{"formula": "Zn4SSeTe2", "sg": "#25", "case": "V(S)[0] center, 32-atom supercell, elemental reference states", "xc": "MACE-MPA-0+D3(BJ) (machine-learned potential)", "defect formation energy [eV]": 3.8}
{"formula": "CaAg8Zn4", "sg": "#12", "case": "Ca(i)[0] center, 26-atom supercell, elemental reference states", "xc": "optPBE-vdW", "remark": "doubtful: it includes the strain energy of another functional's geometry", "defect formation energy [eV]": 2.4}
{"formula": "La2Zn2Al3", "sg": "#11", "case": "V(La)[0] center (12-fold site), 28-atom supercell, elemental reference states", "xc": "OFR2", "remark": "doubtful: it includes the strain energy of another functional's geometry", "defect formation energy [eV]": 4.0}
{"formula": "PtPd6Ag", "sg": "#123", "case": "Pt(Pd)[0] center (next to 2 Ag, 8 Pd and 2 Pt), 32-atom supercell, elemental reference states", "xc": "DFT (r2SCAN)", "defect formation energy [eV]": 0.0}
{"formula": "antiperovskite Na3TeH", "case": "V(H)[0] center, 40-atom supercell, elemental reference states", "xc": "DFT (LDA)", "remark": "doubtful", "defect formation energy [eV]": 1.4}
{"formula": "Au8Ge", "sg": "I4/mmm", "case": "neutral Ge-on-Au antisite (next to 11 Au and 1 Ge), 27-atom cell, Ge-rich", "xc": "DFT-PBEsol", "defect formation energy [eV]": 0.1}
{"formula": "ZrRh6Ge4", "sg": "#187", "case": "Rh(Ge)[0] center (9-fold site), 33-atom supercell, elemental reference states", "xc": "DFT (r2SCAN)", "defect formation energy [eV]": 4.1}
{"formula": "MnZnTi2O6", "sg": "#146", "case": "V(Zn)[0] center, 40-atom supercell, elemental reference states", "xc": "DFT (r2SCAN)", "defect formation energy [eV]": 2.6}
{"formula": "TaNb15", "sg": "#65", "case": "V(Nb)[0] center (site 3 of 7), Nb-rich environment, 32 atoms per supercell", "xc": "DFT (r2SCAN)", "defect formation energy [eV]": 3.0}
{"formula": "C49 TiSi2", "case": "V(Ti)[0] center, Ti-rich environment, 30 atoms per supercell", "xc": "AM05", "remark": "doubtful: it includes the strain energy of another functional's geometry", "defect formation energy [eV]": 3.2}
{"formula": "Pt3Sn2", "sg": "Cmcm", "case": "neutral Sn vacancy (8-fold site), 30-atom cell, Pt-rich", "xc": "optB88-vdW", "remark": "doubtful: it includes the strain energy of another functional's geometry", "defect formation energy [eV]": 1.2}
{"formula": "GaAlSb2", "sg": "#21", "case": "V(Sb)[0] center (site 1 of 2), 24-atom supercell, elemental reference states", "xc": "PET-OMat-S (machine-learned potential)", "defect formation energy [eV]": 2.8}
{"formula": "Sc5Se4", "sg": "#87", "case": "V(Se)[0] center, Sc-rich environment, 27 atoms per supercell", "xc": "r²SCAN+SOC", "defect formation energy [eV]": 1.3}
{"formula": "Sn3GeSi2N8", "sg": "#160", "case": "V(N)[0] center (next to 1 Ge), 28-atom supercell, elemental reference states", "xc": "r²SCAN+rVV10", "defect formation energy [eV]": 2.2}
{"formula": "TiTaNbRu3", "sg": "P4mm", "case": "neutral Nb-on-Ta antisite, 24-atom cell, from the pure elements", "xc": "TM", "remark": "doubtful: it includes the strain energy of another functional's geometry", "defect formation energy [eV]": 0.3}
{"formula": "V2CrCo", "sg": "#123", "case": "Vac(Cr)[0] center, 32-atom supercell, elemental reference states", "xc": "SevenNet-l3i5 (machine-learned potential)", "remark": "doubtful: it relaxed to a cell whose proportions differ from the given one's by over 8%", "defect formation energy [eV]": 2.2}
{"formula": "LaMnSbO6", "sg": "#149", "case": "Sb(i)[0] center, 27-atom supercell, elemental reference states", "xc": "DFT (r2SCAN)", "remark": "doubtful: it includes the strain energy of another functional's geometry", "defect formation energy [eV]": 3.8}
{"formula": "Ca5InGa2", "sg": "#69", "case": "Ca(i)[0] center, 32-atom supercell, elemental reference states", "xc": "BEEF-vdW", "remark": "doubtful: it includes the strain energy of another functional's geometry", "defect formation energy [eV]": 1.0}
{"formula": "InAl2BP4", "sg": "Pm", "case": "neutral Al vacancy (site 1 of 2), 32-atom cell, from the pure elements", "xc": "hybrid DFT (HSE06)", "remark": "doubtful: it includes the strain energy of another functional's geometry", "defect formation energy [eV]": 4.2}
{"formula": "Sc4GeSe3", "sg": "I4/mmm", "case": "neutral Se vacancy (site 1 of 2), 32-atom cell, from the pure elements", "xc": "hybrid DFT (HSE06)", "remark": "doubtful: it includes the strain energy of another functional's geometry", "defect formation energy [eV]": 4.1}
{"formula": "In3GaAs4", "sg": "#156", "case": "In(As)[0] center (site 1 of 4), 32-atom supercell, elemental reference states", "xc": "r²SCAN+SOC", "remark": "doubtful: it includes the strain energy of another functional's geometry", "defect formation energy [eV]": 2.0}
{"formula": "CaBiBS4", "sg": "#2", "case": "Ca(i)[0] center, 28-atom supercell, elemental reference states", "xc": "vdW-DF-cx", "defect formation energy [eV]": -2.1}
{"formula": "Rb3NbSeTe3", "sg": "#160", "case": "V(Nb)[0] center, 32-atom supercell, elemental reference states", "xc": "PET-OMat-S (machine-learned potential)", "defect formation energy [eV]": 2.7}
{"formula": "NbMnAu2", "sg": "#123", "case": "Au(Mn)[0] center, 32-atom supercell, elemental reference states", "xc": "DFT (r2SCAN)", "remark": "doubtful: it includes the strain energy of another functional's geometry", "defect formation energy [eV]": 0.4}
{"formula": "In3Al2P4Sb", "sg": "Cm", "case": "neutral Al vacancy (next to 1 P and 3 Sb), 30-atom cell, from the pure elements", "xc": "PET-OMat-S+D3(BJ) (machine-learned potential)", "defect formation energy [eV]": 2.1}
{"formula": "Zr4CoNi", "sg": "#97", "case": "V(Zr)[0] center, 24-atom supercell, elemental reference states", "xc": "DFT-PBEsol", "defect formation energy [eV]": 2.7}
{"formula": "Sr2PdGe2", "sg": "C2/m", "case": "neutral Sr vacancy (11-fold site), 30-atom cell, from the pure elements", "xc": "DFT (r2SCAN)", "defect formation energy [eV]": 3.6}
{"formula": "HfZrCu6", "sg": "#25", "case": "V(Zr)[0] center, 32-atom supercell, elemental reference states", "xc": "hybrid DFT (HSE06)", "remark": "doubtful: it includes the strain energy of another functional's geometry", "defect formation energy [eV]": 2.2}
{"formula": "Hf2WTiC4", "sg": "#160", "case": "Ti(W)[0] center, 32-atom supercell, elemental reference states", "xc": "PET-OMAD-S (machine-learned potential)", "defect formation energy [eV]": -2.0}
{"formula": "MoNi14Ga", "sg": "#123", "case": "H(i)[0] center, 32-atom supercell, elemental reference states", "xc": "DFT-PBEsol", "defect formation energy [eV]": -0.2}
{"formula": "IrRhNiAl3", "sg": "#156", "case": "V(Ir)[0] center, 36-atom supercell, elemental reference states", "xc": "PET-OMat-S (machine-learned potential)", "defect formation energy [eV]": 1.7}
{"formula": "Fe3As", "sg": "#223", "case": "V(Fe)[0] center, Fe-rich environment, 32 atoms per supercell", "xc": "r²SCAN+rVV10", "defect formation energy [eV]": 0.7}